Computed values

formula, space group, case, theory, valence band maximum below the vacuum level [eV]
Y(SeH)2Br, P2_1/m, (100) face, r2SCAN, 5.7
InSbSe, Pnma, (001) surface, r2SCAN+rVV10, 5.3
InGaAlSb3, Imm2, (100) face, r2SCAN+rVV10, 4.8
MgGa2S4, Imma, (001) face, r2SCAN, 6.9